| compound | space group | functional | remark | top zone-centre optical mode [1/cm] |
|---|---|---|---|---|
| ZnHgTe2 | Pna21, no. 33 | r2SCAN+rVV10 | without LO-TO splitting | 183 |
| GaInF6 | R-3, no. 148 | r2SCAN meta-GGA | without LO-TO splitting | 628 |
| RuTeSe | P213, no. 198 | r2SCAN meta-GGA | without LO-TO splitting | 253 |
| Pa4MgO10 | I4/m, no. 87 | r2SCAN meta-GGA | without LO-TO splitting | 510 |
| TiZr3O8 | I-42m, no. 121 | r2SCAN meta-GGA | without LO-TO splitting | 747 |
| AgCaTeF | P4/nmm, no. 129 | r2SCAN meta-GGA | without LO-TO splitting | 279 |
| CuKS | Pnma, no. 62 | r2SCAN+rVV10 | without LO-TO splitting | 425 |
| LaPdSbO6 | P312 | r2SCAN meta-GGA | without LO-TO splitting | 675 |